{"formula": "SnMgAg2Y2", "sg": "No. 156", "xc": "LDA", "formation enthalpy [eV per atom]": -0.4}